First-principles data

| Crystal | Symmetry | Method | Remark | Top optical phonon [cm-1] |
|---|---|---|---|---|
| Zr$_6$N$_2$O | Pnnm | GGA-PBEsol | without LO-TO splitting | 509 |